Calculated properties

[r2SCAN+rVV10] individual Al atom on an uncovered InAs(110) substrate (remark: this method missed its lab check on metal adatoms; a lower site may have been missed; the adatom is metastable, as it's lower once it enters or rearranges the surface): adsorption energy relative to the free atom (negative = bound) = -2.358 eV
[HSE06 on r2SCAN geometries] amorphous multicomponent oxide with In, Ga and Zn cations in a mole ratio of 2:1:2, In atom (bonded to 6 O; 3.56 Å from the defect) at an O vacancy holding one H (charge -1; as H on metal; the missing O was bonded to 2 In and 1 Ga; nearest metals Ga at 1.6 Å, In at 1.6 Å, In at 2.8 Å, Ga at 3.2 Å and Zn at 3.5 Å) (remark: such values missed their lab check, which had only other elements; a learned potential made the glass; it may ionize in a larger cell; metals trap two of the electrons, and in HSE06 such forms are almost never as stable as charge +1): C_Q (e²qQ/h) of ¹¹⁵In = 217 MHz
[rev-vdW-DF2] sublimation Mn2(C4H14NSi2)4(s) → Mn2(C4H14NSi2)4(g) (C4H14NSi2 has SMILES C[SiH](C)[N-][SiH](C)C), molecular crystal, space group P-1, 1 formula unit per primitive cell (remark: this method missed its lab check on differences between like compounds; the crystal's bond lengths may be wrong, to judge by measurements; this functional's sublimation energies depend on the pseudopotentials): solid-to-gas enthalpy change at 298 K = 165.5 kJ mol⁻¹
[G0W0@ωB97X-D3(BJ)//ωB97X-D3(BJ)] gaseous TiCl(NH2), name: amidochlorotitanium (remark: not checked against measurements): E_B of occupied level 1 (numbered from the HOMO, degenerate levels grouped) = 7.4 eV, E_B of occupied level 2 (numbered from the HOMO, degenerate levels grouped) = 8.4 eV, E_B of occupied level 3 (numbered from the HOMO, degenerate levels grouped) = 9.9 eV, E_B of occupied level 4 (numbered from the HOMO, degenerate levels grouped) = 11.2 eV, E_B of occupied level 5 (numbered from the HOMO, degenerate levels grouped) = 11.8 eV, E_B of occupied level 6 (numbered from the HOMO, degenerate levels grouped) = 13.3 eV
[r2SCAN meta-GGA] NbSi2 (space group P6222), Ru migration by the vacancy mechanism, on Nb's site, paired with a vacancy of Nb: Bader charge of Ru in the lowest-energy configuration = -0.65 e, magnetic moment of Ru in the lowest-energy state = 0 μ_B, ground-state relaxation volume = -11.2 Å³, minimum Ru-Si distance in the ground state = 2.56 angstrom, minimum Ru-Nb distance in the ground state = 3.21 angstrom
[RPBE//rev-vdW-DF2] the reaction MoI3* → MoI2* + I* on Si-terminated hexagonal MoSi2(10-11) (remark: this method puts whole depositions too far uphill; the surface itself rearranges): reaction energy with each species adsorbed separately = -0.53 eV
[r2SCAN+rVV10] β-phase Si₃N₄ (0001) surface functionalized with fluorine at 6.0 atoms/nm² and NH at 6.0 groups/nm², etch step H(g) → H (on the site's own Si), with the surface's N-Si parted (the first reaction of H• near the Si-N back bond (to *NH) of (*N)2(*NH)SiF), 1.50 nm² cell (remark: the saddle may be that of another motion): ZPE correction to the activation energy from the adsorbed state = 0.14 eV, ZPE correction to the transition-state energy relative to the separated reactants = 0.19 eV
[PBEsol on r2SCAN geometries] cubic RuTi (space group Pm3̄m, cubic), Sc diffusing by the vacancy mechanism, on Ti's site, paired with a vacancy of Ti (remark: not checked against measurements): vacancy–solute binding energy, positive for attraction = -0.11 eV
[r2SCAN+rVV10] Ge(100)-(2×1), with one F on each dimer atom, etch step (*Ge)GeF3 + H2O(g) → *GeH + GeF3(OH)(g) (H2O breaking the last Ge-Ge back bond; once the site has reacted with 2 F2), 1.28 nm² cell (remark: its k-points omit Γ, so the gap may be too wide): pre-reaction highest occupied energy level of the slab with respect to vacuum = -7.50 eV, lowest unoccupied orbital energy of the initial slab on the absolute vacuum scale = -6.06 eV
[LAK on r2SCAN geometries] α-Ga₂O₃:H (R-3c) with H_O on 2.08% of O sites, 1.3×10²¹ cm⁻³, periodic array of neutral dopants, at the undoped r2SCAN lattice, no spin-orbit coupling (remark: not checked against measurements; the mass is rough, as the band is strongly mixed): relative band velocity at E_F (doped/undoped, with the dopant-array band-folding correction) = 0.65
[HSE06 at r2SCAN's lattice] tetragonal SrTiO3 (space group I4/mcm), vacancy of O next to interstitial H, charge +1, Cs but nearly C2v symmetry, local vibrational mode: the highest of 3 (remark: the perfect host has unstable modes in r2SCAN; the H fills the vacancy; rough, as the stretch pulls hard on its neighbours): harmonic vibrational frequency (70-site supercell, single k-point) = 1249 cm^-1
[transition-state theory on RPBE//r2SCAN+rVV10] α-cristobalite SiO2(101) with 4.9 single silanols per nm², reaction O-Ta(NMe2)4* → O-TaH(NMe2)3* + MeN=CH2 (β-hydride elimination; following O-H* + Ta(NMe2)5 → O-Ta(NMe2)4* + HNMe2; the grafted Ta is bonded to one O of the surface), 1.63 nm² cell (remark: not checked against measurements; a lower path may exist; the saddle may be that of another motion): log₁₀ k at 100 °C (barrier crossing, k in s⁻¹) = -9.7, log₁₀ k at 200 °C (barrier crossing, k in s⁻¹) = -4.8, log₁₀ k at 300 °C (barrier crossing, k in s⁻¹) = -1.7, log₁₀ k at 400 °C (barrier crossing, k in s⁻¹) = 0.6
[HISS] V_Si-3H complex near the Si₄O₅N₂/Si(001) interface, 3.4 Å into the Si from interface 1 (remark: one site in one model; a nearby site is lower; a lower state of another sort isn't counted; not checked against measurements): binding energy of 3 H relative to free atoms (positive = bound), in charge state +1 before and after = 9.92 eV, binding energy of 3 H relative to free atoms (positive = bound), in charge state -1 before and after = 9.73 eV, dissociation energy into 3 free H atoms, Fermi level at the VBM of Si = 9.92 eV, E_b relative to 3 isolated H atoms (E_b > 0 if bound), E_F at the conduction band minimum of Si = 9.73 eV
[HISS] nitrogen vacancy near the HfO₂/GaN(0001) interface, 1.5 Å into the GaN from interface 1, the Ga face, (0001), of GaN against HfO2, at a site bonded to 4 Ga (remark: one site in one model; the defect moves or rebonds away from this site; includes a wider rearrangement of the stack; not converged with the cell's size; the same calculation in HSE06 missed its lab check): effective correlation energy U for defect charge q = +2 = -0.28 eV
[a mean-field microkinetic model on optB88-vdW//rev-vdW-DF2 (worse than guessing on published processes)] thermal ALD of HfSi on Si-terminated HfSi(210) (axes b < c < a) from HfBr4, then SiH4, doses: 10 Pa for 2 s then 100 Pa for 10 s, with 5 s purges (remark: this model missed its lab check; some by-products' volatility is assumed; no growth of HfSi; that may be false, as this functional puts deposition too far uphill): net growth per cycle of hafnium at a deposition temperature of 100 °C = 0.00 atoms/nm², net growth per cycle of silicon at a deposition temperature of 100 °C = 0.00 atoms/nm², net growth per cycle of hafnium at a deposition temperature of 200 °C = 0.00 atoms/nm², net growth per cycle of silicon at a deposition temperature of 200 °C = 0.00 atoms/nm², net growth per cycle of hafnium at a deposition temperature of 300 °C = 0.00 atoms/nm², net growth per cycle of silicon at a deposition temperature of 300 °C = 0.00 atoms/nm²
[PBEsol on HSE06 geometries] cubic diamond (carbon), substitutional Os dopant (OsC), charge +1, spin 1/2, about D2d symmetry, nucleus: C with 4 C at 1.52 to 1.56 Å, 2.58 Å from the atom with the most spin, mean of 4 alike (remark: not a gapped ground state in this method): A_iso(¹³C) = 27.0 MHz, dipolar ¹³C hyperfine coupling constant T (A∥ = a_iso + 2T) = 3.02 MHz, local spin population from Voronoi analysis = 0.024 electrons
[r2SCAN meta-GGA] amorphous In-Zn oxide (In:Zn = 1:2), O atom (bonded to 1 In and 3 Zn; 2.42 Å from the defect) at an O vacancy (charge +2; the missing O was bonded to 4 Zn; nearest metals Zn at 2.0 Å, Zn at 2.4 Å, Zn at 2.8 Å, Zn at 2.8 Å and Zn at 3.1 Å) (remark: not checked against measurements; a learned potential made the glass; includes a lasting rearrangement of the glass; without the cell's charged background, about 0.2 eV higher per unit of positive charge; with the core hole its sign may differ): ΔE_B(O 1s, initial state) with respect to the pristine-film O average = 0.36 eV, O 1s BE shift (initial state only, same atom, defective minus pristine) = 0.39 eV
[RPBE//r2SCAN+rVV10] initially bare 4H-SiC(11-20), after adsorbing 3.7 S per nm², reaction S(g) → S(surface), 1.07 nm² cell (remark: r2SCAN+rVV10 missed its lab check on metals): average reaction energy from zero to this coverage = -4.30 eV
[HSE06 ΔSCF on r2SCAN+rVV10 geometries] amorphous Al₂O₃ with 7.2 OH groups/nm², W atom (in a molecule with no bond to the surface; bonded to 6 C) of intact adsorbed W(CO)6, coverage 0.90 per nm² (remark: its lab check passed, but had no case like this; one small patch, and a learned potential made the glass; the surface is metastable, as it has a lower form; its calibration, in a metal, may not carry over; a bond of the surface opens; less sure for a transition metal in a compound): binding energy E_b of the tungsten 4f7/2 level with respect to the vacuum level of the surface without adsorbates (calibrated to one measured line) = 36.92 eV
[r2SCAN meta-GGA] amorphous multicomponent oxide with In, Ga and Zn cations in a mole ratio of 3:1:2, O atom (bonded to 1 In, 1 Ga and 1 Zn; 2.11 Å from the defect) at interstitial H (charge +1; as a hydroxyl; nearest metals Zn at 2.4 Å, Zn at 2.5 Å, Zn at 2.7 Å, Zn at 2.8 Å and Ga at 3.1 Å) (remark: such values missed their lab check; a learned potential made the glass): C_Q(¹⁷O) = 4.39 MHz, quadrupolar asymmetry parameter η_Q = 0.43
[r2SCAN meta-GGA] La_i in Si-rich a-SiN:H with 13 at.% H, charge +1, mean over cells (remark: the glass is a bond-switching model): total magnetisation at the diffusion saddle point = 0.0 μ_B, nearest-neighbor distance of La at the transition state of migration = 2.17 angstrom, deformation energy of the glass at the diffusion transition state = 5.39 eV
[r2SCAN+rVV10] freestanding (100)-oriented antipolar Pbca ZrO₂ thin film with a thickness of 6 cation layers, indexed on a 10.1 × 5.3 × 5.1 Å cell, with 2 H2O taken up on each face per 27 Å² cell (remark: this method missed its lab check; the bare film is only metastable): binding energy per adsorbed H₂O relative to the pristine film (negative for favorable binding) = -1.844 eV
[r2SCAN-D4//ωB97X-D3(BJ)] gas-phase reaction of NbBr₅ with (CH₃)₃CNH₂ to form Nb((CH₃)₃CNH)Br₄ by proton transfer and HBr elimination (remark: the same calculation in ωB97M-V missed its lab check on activation energies): enthalpic barrier at 298 K from infinitely separated reactants along the singlet reaction path = 31.8 kJ mol⁻¹
[ωB97X-D3(BJ)] the gas-phase protolysis SiH2IOH + H2O → SiH2(OH)2 + HI: ΔS‡(298 K, 1 bar) relative to separated reactants on the singlet surface = -158.0 J/(mol K), zero-point energy correction to the activation enthalpy from separated reactants (singlet pathway) = 7.6 kJ mol⁻¹
[LAK on r2SCAN geometries] amorphous In-Ga-Zn oxide (In:Ga:Zn = 1:1:2), O atom (neighbours Ga at 1.82 Å (which has 3 O), Zn at 1.87 Å (4 O), Zn at 1.95 Å (4 O); 3.23 Å from the defect) at an O vacancy with one H 3.4 Å away (charge 0; as H on metal; the missing O was bonded to 1 Ga and 3 Zn; the metals nearest to the vacant site are Zn at 1.8 Å, Ga at 1.8 Å, Zn at 2.9 Å, Zn at 3.4 Å and Zn at 3.4 Å) (remark: a learned potential made the glass; this form is never the stable one in HSE06): local s spin magnetization inside the PAW sphere = 0.006 electrons, p-electron spin moment of the atom within its PAW sphere = 0.091 electrons
[RPBE//r2SCAN+rVV10] H-covered InN(0001), reaction In(CH3)3(g) + H* → In(CH3)2* + CH4(g) (exchange with a surface group; the molecule's C atom bonds to the surface group's H atom, and the rest of the molecule stays on the surface) at a surface In atom, H on three top atoms in four, 1.30 nm² cell (remark: not checked against measurements; a carrier lies partly on the slab's underside; other bonds change too; the product isn't quite the equation's): reverse activation barrier measured from the adsorbed final state = 1.77 eV
[GGA-PBEsol] bare Ru(0001) surface, band of the antisymmetric C-H stretch of CH3 bonded to N (2 modes per cell) at the reacting site after the step NMe2* → MeN=CH2* + H* (earlier: NMe2 is adsorbed alone), 1.0 nm² cell (remark: not checked against measurements; the product may have lower forms): out-of-plane IR intensity per cell = 18 km/mol
[DFT-LDA] vacancy-compensated Lu-doped Pca2₁ ZrO₂, Lu on 6.25% of cation sites and vacancies on 1.56% of O sites, (001) film at 0% biaxial strain, one quasi-random Zr30Lu2O63 cell, uniform polarization reversal with oxygen crossing the cation planes, through Pbcm (remark: not checked against measurements): ferroelectric switching barrier = 140.3 meV per formula unit, reaction energy of polarization switching, E_final − E_initial, without dopant rearrangement = 1.7 meV per formula unit, ferroelectric polarization P_s along c, half of the total reversal 2P_s = 66.4 μC/cm2
[GGA-PBEsol] B adatom on Ag(100) (remark: the same calculation in r2SCAN+rVV10 missed its lab check on barriers; the saddle lies beneath the surface): adatom migration barrier for hopping in the most favourable direction = 1.129 eV
[rev-vdW-DF2] reaction Al(CH3CH(CH2)CH3)2(Cp)* → Al(CH3CH(CH2)CH3)(Cp)* + CH3CH(CH2)CH3* on Al/Cu-terminated η2-CuAl(001) (axes b < c < a) (remark: this method puts whole depositions too far uphill; an adsorbate's ring lies on the surface, and has nearly left its metal): reaction energy with each species adsorbed separately = -0.15 eV
[HSE06 on r2SCAN geometries] amorphous ternary oxide containing indium and gallium in a mole ratio of 2 to 1, In atom (bonded to 6 O; 3.48 Å from the defect) at an O vacancy (charge +2; the missing O was bonded to 2 In and 1 Ga; nearest metals In at 2.0 Å, In at 2.1 Å, Ga at 2.4 Å, In at 2.9 Å and Ga at 3.4 Å) (remark: such values missed their lab check, which had only other elements; a learned potential made the glass; includes a lasting rearrangement of the glass): C_Q (e²qQ/h) of ¹¹⁵In = -173 MHz
[PBEsol (partly with r2SCAN force constants) + T-matrix and Boltzmann transport] zinc-blende GeSi (space group F-43m), Co on Ge's site, ordered model, neutral, 1 unpaired electron, 1e20 defects/cm³ (remark: the same calculation in r2SCAN missed its lab check; leaves out scattering by the defect's spin or reorientation; rough, as its electronic state depends on the k-points; the real, disordered material conducts heat much less well): reduction in lattice thermal conductivity at 300 K = 71 %, defect-induced thermal resistivity at 300 K = 23 m K/kW